Simulation summary

4H-SiC, defect pair of interstitial H and Si-site vanadium, 4H polytype, charge 0, spin 1, on the quasi-cubic site of Si, about Cs symmetry, nucleus: Si with 4 C at 1.84 to 1.89 Å, 3.12 Å from the atom with the most spin, mean of 2 alike | r2SCAN on HSE06 geometries (remark: the isotropic part lacks core polarization) | ²⁹Si isotropic hyperfine coupling constant: -7.58 MHz | b(²⁹Si) (A∥ = a + 2b): -0.63 MHz
c-Si, Cl–Se complex (Cl_i–Se_Si), charge 0, spin 1/2, about Cs symmetry, nucleus: Si with 3 Si at 2.33 to 2.36 Å and 1 Se at 2.46 Å, with the most spin, mean of 2 alike | DD-PBE0 on HSE06 geometries (remark: probably depends on the cell's size; sensitive to the k-mesh; the isotropic part lacks core polarization) | ²⁹Si isotropic hyperfine coupling constant: -4.58 MHz | b(²⁹Si) (A∥ = a + 2b): -5.75 MHz